{"compound": "Ta2Mo5", "space_group": "R-3m, No. 166", "system": "(10-11) surface plane, 11.4 Å thick film", "method": "optB86b-vdW", "work function [eV]": 4.09}
{"compound": "VIr2", "space_group": "I41/amd, No. 141", "system": "(101) surface plane, 3.7 Å thick film", "method": "r²SCAN", "work function [eV]": 4.74}
{"compound": "RbCrF6", "space_group": "R-3", "system": "(11-20) surface, 7.5 Å film", "method": "GGA-PBEsol", "work function [eV]": 7.28}
{"compound": "Co2NiCu3", "space_group": "P3m1, No. 156", "system": "(11-20) surface plane, 6.2 Å thick film", "method": "r²SCAN", "work function [eV]": 4.44}